Simulation summary

At the rev-vdW-DF2 level, atomic hydrogen adsorbed as a layer on Si-terminated Mo3Si(110) (1.35 nm² cell) (remark: the surface itself rearranges; at best metastable in rev-vdW-DF2) shows a work function (23.6 per nm²) of 4.72 eV and a mean Bader charge per adsorbate (23.6 per nm²) of -0.45 e.
At the rev-vdW-DF2 level, atomic boron adsorbed as a layer on Ir(111) (1.03 nm² cell) shows a work function (1.0 per nm²) of 5.73 eV, a mean Bader charge per adsorbate (1.0 per nm²) of 0.39 e, a work function (3.9 per nm²) of 5.64 eV, a mean Bader charge per adsorbate (3.9 per nm²) of 0.30 e, a work function (7.8 per nm²) of 5.53 eV and a mean Bader charge per adsorbate (7.8 per nm²) of 0.20 e.
At the r2SCAN+rVV10 level, a coherently strained Zr film on a WS2 monolayer (1 monolayer) shows a work function of 4.10 eV, a shortest distance from the first layer to substrate S of 2.53 Å, a Bader charge per atom of the first layer of 0.68 e, a magnitude of the top layer's Hirshfeld spin moment per atom of 0.86 μB and a top layer's d-band centre relative to the Fermi level of 1.21 eV.
According to rev-vdW-DF2, CHC/NiSi2(111) adlayer system with Si termination (1.15 nm² cell) (remark: the surface itself rearranges) has a work function (13.0 per nm²) of 3.42 eV and a mean Bader charge per adsorbate (13.0 per nm²) of -1.39 e.
At the RPBE on rescaled r2SCAN geometries level, an unsupported 0.66-nm-thick nanosheet with (112) faces, made of NbP (I41md, no. 109) (6 atomic layers, unlike faces with the top one Nb-terminated) (remark: this method missed its lab check on elements' work functions) shows a work function (mean of the top and bottom faces) of 3.99 eV.
At the RPBE//r2SCAN+rVV10 level, initially bare Cu(110), after adsorbing 8.4 Cl per nm² (0.72 nm² cell) (remark: r2SCAN+rVV10 missed its lab check on level shifts) shows a work function of 5.77 eV and a change in work function from the unmodified surface of 1.48 eV.
According to DFT-r2SCAN, an unsupported 1.84-nm-thick nanosheet with (111) faces, made of CoSi2 (Fm-3m, no. 225) (18 atomic layers, both faces Si-terminated and cut 0.77 Å above the next Co layer, with 8.2 F atoms/nm² adsorbed in an ordered layer on the top face) (remark: this method missed its lab check on elements' work functions; partly reconstructed from the ideal cut) has a work function (mean of the top and bottom faces) of 6.05 eV.
At the RPBE on rescaled r2SCAN geometries level, a free-standing 0.43 nm diameter [110] nanowire of W (Im-3m) (4 atoms per repeat) (remark: this method missed its lab check on elements' work functions) shows a work function of 3.61 eV.
At the rev-vdW-DF2 level, C2H5(ads) on Co(0001) (0.85 nm² cell) shows a work function (4.7 per nm²) of 3.58 eV, a mean Bader charge per adsorbate (4.7 per nm²) of -0.38 e, a work function (5.9 per nm²) of 3.51 eV, a mean Bader charge per adsorbate (5.9 per nm²) of -0.38 e, a work function (8.2 per nm²) of 3.52 eV and a mean Bader charge per adsorbate (8.2 per nm²) of -0.35 e.
According to PBEsol on rescaled r2SCAN geometries, an unsupported 1.16-nm-thick nanosheet with (110) faces, made of Ag (Fm-3m, no. 225) (8 atomic layers) (remark: this method missed its lab check on elements' work functions) has a work function of 4.33 eV.
At the rev-vdW-DF2 level, an adlayer of CH3O on Al/Co-terminated CoAl(110) (0.91 nm² cell) shows a work function (1.1 per nm²) of 4.41 eV, a mean Bader charge per adsorbate (1.1 per nm²) of -0.74 e, a work function (2.2 per nm²) of 3.93 eV, a mean Bader charge per adsorbate (2.2 per nm²) of -0.75 e, a work function (4.4 per nm²) of 3.12 eV and a mean Bader charge per adsorbate (4.4 per nm²) of -0.77 e.
According to rev-vdW-DF2, Mo-covered tetragonal MoSi2(112) surface with Si termination (atomic Mo adlayer) (1.24 nm² cell) has a work function (0.8 per nm²) of 4.38 eV, a mean Bader charge per adsorbate (0.8 per nm²) of 0.06 e, a work function (3.2 per nm²) of 3.94 eV, a mean Bader charge per adsorbate (3.2 per nm²) of 0.05 e, a work function (4.8 per nm²) of 3.81 eV and a mean Bader charge per adsorbate (4.8 per nm²) of 0.08 e.